We ran PET-OMat-S (machine-learned potential) on AlC2GaNb4 in P-3m1 ((2+2) SL) and found that its bulk modulus is 167 GPa. We ran GFN1-xTB (tight binding) on Al2AsGa2P2Sb in Pm and found that its bulk modulus is 66 GPa. We ran PET-OMAD-S (machine-learned potential) on Be2YNbGe2 in P-3m1 and found that its bulk modulus is 127 GPa. We ran PET-MAD-S 1.6 (machine-learned potential) on AsMg2Na2Sb in Pccm ((2+2) SL) and found that its bulk modulus is 30 GPa. When AsBiLi2Mg2 in Pmm2 ((3+3) SL) is calculated with PET-OMat-S (machine-learned potential), the bulk modulus is 42 GPa. We ran MACE-MPA-0 (machine-learned potential) on Ru2TaTi in P4/mmm and found that its bulk modulus is 225 GPa. We ran SevenNet-l3i5 (machine-learned potential) on CoMnNi6 in Amm2 and found that its bulk modulus is 178 GPa. We ran SevenNet-l3i5 (machine-learned potential) on AsBa2Br2P in P1 ((1+1) SL) and found that its bulk modulus is 31 GPa. We ran GFN1-xTB (tight binding) on MoS4Ti in P-6m2 (remark: doubtful: it relaxed to a cell whose proportions differ from the given one's by over 8%) and found that its bulk modulus is 55 GPa. When CaH4Sr in P4/nmm ((2+2) SL) is calculated with DFT (PBE), the bulk modulus is 39 GPa. When C2N2NbTaW2 in Pm ((2+2) SL) is calculated with PET-OMAD-S (machine-learned potential), the bulk modulus is 337 GPa. When CdHgSe2Te2Zn2 in Pm ((1+1) SL) is calculated with PET-OMat-S (machine-learned potential), the bulk modulus is 42 GPa. When BrCl2CsSn perovskite in P4/mmm is calculated with PET-OMAD-S (machine-learned potential), the bulk modulus is 24 GPa. When SeTeZn2 in P3m1 is calculated with Stillinger-Weber (force field), the bulk modulus is 78 GPa. When S2SeSn2Te in Pm is calculated with SevenNet-l3i5 (machine-learned potential) (remark: doubtful: it relaxed to a cell whose proportions differ from the given one's by over 8%), the bulk modulus is 17 GPa. We ran PET-OMat-S (machine-learned potential) on AlCaIn in Imma ((1+1) SL) and found that its bulk modulus is 41 GPa. We ran MACE-MPA-0 (machine-learned potential) on NiPdPt2Si2 in P-4m2 ((1+1) SL) and found that its bulk modulus is 171 GPa. We ran SevenNet-0 (machine-learned potential) on CrFe in P4/mmm (3 + 3 superlattice) and found that its bulk modulus is 272 GPa. When Cu3Ir2Ni3 in P2/c ((2+2) SL) is calculated with PET-OMat-S (machine-learned potential), the bulk modulus is 203 GPa. We ran MACE-MPA-0 (machine-learned potential) on Ti2TaNbCu2Ru2 in Pmm2 (2 + 2 superlattice) and found that its bulk modulus is 174 GPa. We ran PET-OMat-S (machine-learned potential) on CaLaPbSn5 in Pmmm ((2+2) SL) and found that its bulk modulus is 46 GPa. We ran MACE-MPA-0 (machine-learned potential) on CrS4V in I-4 ((1+1) SL) and found that its bulk modulus is 17 GPa. When ThGeTe in I4/mmm is calculated with SevenNet-0 (machine-learned potential), the bulk modulus is 73 GPa. When CoGe4Ni in P4/mmm is calculated with PET-OMat-S (machine-learned potential), the bulk modulus is 125 GPa.